Calculated properties

1. amorphous La2Si2O7 network, reaction Si-O + HF → Si-F + H-O of one molecule with one Si-O bond, average of 3 typical bonds: r²SCAN+rVV10 (remark: this method missed its lab check on reaction energies; a learned potential made the glass; the search is unsure in glasses with a metal; many such bonds gave no path; at some sites the attacked bond doesn't fully break) E(product) − E(empty glass) − E(free molecule) 0.15 eV
2. (100) silicon with a 2×1 dimer reconstruction and every dimer atom singly Cl-terminated, etch step (*O)(*Si)(*SiCl)SiCl + Cl(g) → (*Si)(*SiCl)SiCl2 + *O• (Cl• breaking the Si-O back bond, from the Si side; O inserted in one of its back bonds), cell area 1.18 nm²: r²SCAN+rVV10 (remark: not checked against measurements; other bonds change too; without the halogen atom's spin-orbit coupling) product energy minus the sum of the isolated reactant energies -0.95 eV
3. MoCl5* + SiH3* → MoCl4* + SiH3Cl* over the Mo/Si-terminated (110) surface of the tetragonal polymorph of MoSi2: optB88-vdW//rev-vdW-DF2 (remark: this method puts whole depositions too far uphill) reaction energy with each species adsorbed separately -0.40 eV
4. the reaction PH* → H* + P* on Rh(100): r²SCAN+rVV10//rev-vdW-DF2 (remark: not checked against measurements) reaction energy with each species adsorbed separately -0.43 eV
5. surface reaction CH3CH2CHC* → CH3CHCHC* + H* over θ-CuAl2(101) (Al/Cu termination): rev-vdW-DF2 (remark: not checked against measurements) reaction energy with each species adsorbed separately 0.30 eV
6. H loss from adsorbed SiH3CH3 to give SiH2CH3* and H* on the Ni/Si termination of NiSi(111) after preadsorption of 5.2 CH3/nm², supercell area of 1.16 nm²: r²SCAN+rVV10//rev-vdW-DF2 (remark: not checked against measurements) reaction energy with each species adsorbed separately -0.29 eV
7. reaction Mo(CH3NCH2)(N(CH3)2)* → Mo(N(CH3)2)* + CH3NCH2* on Si-terminated Mo5Si3(110): r²SCAN+rVV10//rev-vdW-DF2 (remark: this method puts whole depositions too far uphill) reaction energy with each species adsorbed separately -0.32 eV
8. reaction Ti(N(CH3)2)2Cl2* + Si* → Ti(N(CH3)2)2Cl* + SiCl* on Si-terminated C49-TiSi2(021) (axes a < c < b): r²SCAN+rVV10//rev-vdW-DF2 (remark: this method puts whole depositions too far uphill) reaction energy with each species adsorbed separately -0.25 eV
9. NiAl(110), terrace coverage 4.3 Br/nm², etch step *NiBr + *Br → NiBr2(g) (the Ni is an adatom, and takes Br from the terrace), 0.92 nm² supercell: r²SCAN+rVV10 (remark: not checked against measurements) reaction energy to the adsorbed product in its lowest form found -0.24 eV
10. amorphous Al2O3 with an unpassivated surface, ligand transfer O* + SF4 → O-SF3* + F*, which hands F to a top Al atom (originally bonded to 3 O), 1.11 nm² supercell: rev-vdW-DF2//r²SCAN+rVV10 (remark: not checked against measurements; one patch of a glass that a learned potential made) reaction energy with the separated reactants as the zero of energy -2.09 eV
11. Al(N(CH3)2)3Cl* → Al(N(CH3)2)3* + Cl* on the Al-terminated D0₂₃ ZrAl3(110) surface: rev-vdW-DF2 (remark: this method puts whole depositions too far uphill) reaction energy with each species adsorbed separately -0.40 eV
12. bond-breaking step HCOOH* → COOH* + hydrogen adatom on iridium (211) with a preadsorbed CO density of 9.1 nm⁻², supercell area of 1.09 nm²: r²SCAN+rVV10//rev-vdW-DF2 (remark: not checked against measurements) reaction energy with each species adsorbed separately -0.55 eV
13. decomposition of adsorbed AlH(N(CH3)3) to adsorbed Al(N(CH3)3) and an adsorbed hydrogen atom on the Al/Ru-terminated (110) surface of RuAl: rev-vdW-DF2 (remark: this method puts whole depositions too far uphill) reaction energy with each species adsorbed separately 0.02 eV
14. amorphous Si2N2O with NH2, OH and NH surface densities of 1.7, 3.4 and 3.4 nm⁻², respectively, etch step (*NH)2(*O)Si(OH) + HF(g) + HF(g) → (*NH)2SiF(OH) + *OH + HF(g) (HF breaking the Si-O back bond, with a second HF as the proton's relay), cleavage of the 1.66 Å bond of the Si initially coordinated by O at 1.62 and 1.66 Å and N at 1.70 and 1.73 Å, cell area 1.18 nm²: HSE06-D3(BJ)//r²SCAN+rVV10 (remark: not checked against measurements; its edge-sharing tetrahedra may be unusually reactive; one patch of a glass that a learned potential made; one site of one small amorphous model; the surface is metastable, as it has a lower form) reaction energy ΔE_r (free reactants → free products) -0.64 eV, energy of reaction from infinitely separated reactants to surface-bound products prior to desorption -0.98 eV, desorption energy E_des of the volatile product 0.34 eV
15. amorphous Hf2Si2O5N2 network, reaction Si-N + HBr → Si-Br + H-N of one molecule with one Si-N bond, one site chosen for a low TS energy: bond length 1.69 Å, Si under attack bound to 3 O and 1 N, departing N bound to 1 Si and 3 Hf at 95°, 97° and 138° from the bond: rev-vdW-DF2 on r²SCAN+rVV10 geometries (remark: the same calculation in r2SCAN+rVV10 missed its lab check on reaction energies; a learned potential made the glass; the search is unsure in glasses with a metal; the molecule splits at another bond first; the attacked bond doesn't fully break) E(product) − E(empty glass) − E(free molecule) 0.15 eV
16. amorphous MgAl2O4 network, reaction Mg-O + HF → Mg-F + H-O of one molecule with one Mg-O bond, one representative site: d(Mg–O) = 2.09 Å, attacked Mg neighbors 4 O, leaving O neighbors 2 Al + 2 Mg, ∠Mg–O–X = 84°, 102°, 129° from this bond: rev-vdW-DF2 on r²SCAN+rVV10 geometries (remark: the same calculation in r2SCAN+rVV10 missed its lab check on reaction energies; a learned potential made the glass; other bonds change too; the search is unsure in glasses with a metal; the molecule falls apart with no barrier) E(product) − E(empty glass) − E(free molecule) -0.69 eV
17. otherwise adsorbate-free AlN(10-10), reaction SiH3* → SiH2* + H* (decomposition of an adsorbed fragment; the group's H moves to a surface Al atom that is three or more bonds from its site, and its Si atom bonds to a surface N atom that is two bonds from its site) at two bonded surface atoms (Al-H and N-SiH3), cell area 1.23 nm²: HSE06-D3(BJ)//r²SCAN+rVV10 (remark: not checked against measurements) ΔE_rxn (product minus reactant energy) 0.93 eV
18. otherwise adsorbate-free InAs(110) surface, reaction CH3* + H* → CH4(g) (recombinative desorption) at two top atoms that face each other across a trough (In-CH3 and As-H), 1.57 nm² supercell: HSE06-D3(BJ)//r²SCAN+rVV10 (remark: not checked against measurements) ΔE_rxn (separated products) -0.77 eV, ΔE_rxn (adsorbed products, before desorption) -1.01 eV, desorption energy E_des (gaseous product) 0.24 eV
19. clean (110)-oriented InP surface, reaction Sb (adatom) + P (top layer) → Sb (top layer) + P (adatom) (an adatom's exchange into the top layer), 1.47 nm² supercell: RPBE//r²SCAN+rVV10 (remark: not checked against measurements) net energy change on reaction, ΔE 0.58 eV
20. reaction Ti(CH3CH(CH3)O)4* → TiO(CH3CH(CH3)O)3* + CH3CHCH3* on N/Ti-terminated TiN(100): RPBE//rev-vdW-DF2 (remark: this method puts whole depositions too far uphill) reaction energy with each species adsorbed separately -0.64 eV
21. α-cristobalite SiO2(101) surface with 4.9 single silanol groups/nm², reaction Ge-O-H* + ZnEt2 → Ge-O-ZnEt* + C2H6 (next cycle's ligand exchange; following O-H* + GeCl4 → O-GeCl3* + HCl and then O-GeCl3* + H2O → O-GeCl2(OH)* + HCl and then O-GeCl2(OH)* + H2O → O-GeCl(OH)2* + HCl and then O-GeCl(OH)2* + H2O → O-Ge(OH)3* + HCl; the grafted Ge is bonded to one O of the surface), cell area 1.63 nm²: r²SCAN+rVV10 (remark: not checked against measurements; other bonds change too) reaction energy after byproduct desorption, relative to the separated reactants -1.55 eV, net energy change for adsorption plus surface reaction, starting from separated reactants and excluding product desorption -1.87 eV, desorption energy of the gaseous byproduct 0.33 eV
22. the reaction Si2H6* → 2 SiH3* on Mo(110) precovered with 1.7 (CH3)3CN per nm², 1.75 nm² cell: optB88-vdW//rev-vdW-DF2 (remark: not checked against measurements; an adsorbed state may be short-lived; only a state on top of the layer, and a chemisorbed one may have been missed; it may split as it lands) reaction energy with each species adsorbed separately -3.83 eV
23. Ge(110) with a full layer of F, one on each top Ge atom, etch step (*Ge)GeF3 + Br2(g) → *GeBr + GeBrF3(g) (Br2 breaking the last Ge-Ge back bond; once the site has reacted with 2 F2), 1.36 nm² supercell: RPBE//r²SCAN+rVV10 (remark: not checked against measurements) reaction energy ΔE = E(separated products) − E(separated reactants) -2.71 eV
24. PH3* → PH2* + H* on Co/Si-terminated CoSi2(110): r²SCAN+rVV10//rev-vdW-DF2 (remark: not checked against measurements) reaction energy with each species adsorbed separately -0.25 eV